Simulation summary

(010) Ta2O5 surface [Pmmn], 6.6 Å thick layer by r2SCAN meta-GGA -> conduction band minimum below the vacuum level 3.58 eV; vs experiment: Ta2O5 (phase not stated): electron affinity 3.2 eV
(11-20) MgHgZn3S5 surface [R3m], 5.8 Å thick layer by PBE+D3 -> conduction band minimum below the vacuum level 3.44 eV
CsI, thin (001)-oriented layer, slab thickness of about 12 Å by HSE06@PBE -> conduction band minimum below the vacuum level 1.31 eV
(001) rock-salt ScN surface, 6.7 Å thick layer by r2SCAN meta-GGA -> conduction band minimum below the vacuum level 3.11 eV